crystal  symmetry  system  observed  theory  remark  result
WMoCo$_6$  P$\bar{6}$m2, No. 187  +2% uniaxial strain along [0001]  -  EAM (force field)  -  strain energy per atom 3.921 meV/atom; uniaxial stress (tension positive) 5.074 GPa
HfMoN$_2$  P$\bar{6}$m2, No. 187  -  -  DFT-LDA  doubtful: it includes the strain energy of another functional's geometry  formation energy -1.27 eV per atom
La$_2$YAlO$_6$  R$\bar{3}$, No. 148  -  -  SevenNet-l3i5 (machine-learned potential)  -  wavenumber of the lowest-lying optical phonon at the Brillouin zone centre (negative if imaginary) 86.94 1/cm
MnAl  Pm-3m  -  -  revTPSS  -  atomic volume 12.4 A^3/atom
Ni$_6$SbTe$_2$  I4mm, No. 107  +2.25% shear strain between [001] and [100]  -  DFT (PBEsol)  -  DOS within ~0.2 eV of E$_F$ 0.706 states/eV per atom; strain energy per atom 1.365 meV/atom; stress in shear 1.291 GPa
WP$_2$  C2/m, No. 12  -2.25% uniaxial strain along [100]  -  DFT (PBEsol)  -  distance from P to its farthest first-shell neighbor 2.736 Å; average Poisson strain 0.523 %
In$_2$VPO$_8$  Amm2, No. 38  -  -  rev-vdW-DF2  -  atomic volume 13.1 A^3/atom
BaMnO$_3$  P6$_3$mc, No. 186  no spin  BaMnO3 (α, BaNiO3 type, P63mc): a = 5.672 Å (X-ray diffraction), density = 6.06 g/cm³ (pycnometry)  DFT (PBEsol)  -  unit-cell edge length a 5.596 Å; cell length c 4.720 Å; ρ 6.235 g/cm3; nearest-neighbor distance averaged over all atoms 2.059 Å